1. In2SiTe in I-42d, #122: GW (G₀W₀@r2SCAN) calculated bandgap energy 1.16 eV
2. BiSnF5 in Cm: DFT-HSE06 calculated bandgap energy 4.40 eV
3. RbDy(SeO4)2 in P-3, #147: DFT-HSE06 (remark: 4f levels left out) calculated bandgap energy 6.16 eV
4. C10H6B2N4F4 in C2/m, #12: DFT-HSE06 calculated bandgap energy 4.84 eV
5. Sc7GaS5 in Cmcm, #63: DFT-r2SCAN calculated bandgap energy 0.00 eV
6. Ag2MgBr4 in I-42m, #121: DFT-HSE06 calculated bandgap energy 3.49 eV
7. Ba3Tb2IrO9 in P-3m1: DFT-HSE06 (remark: 4f levels left out) calculated bandgap energy 1.94 eV
8. NiTeSe in Cm, #8: DFT-HSE06 calculated bandgap energy 0.00 eV
9. C15H13NO5 in P1: r2SCAN+rVV10 calculated bandgap energy 2.30 eV
10. farringtonite-type MgCo2(PO4)2: DFT-HSE06 calculated bandgap energy 4.94 eV
11. FeAs2O4 in P42/mbc, #135: r2SCAN+U calculated bandgap energy 2.32 eV
12. C12H14N2O5 in P-1, #2: DFT-HSE06 calculated bandgap energy 3.56 eV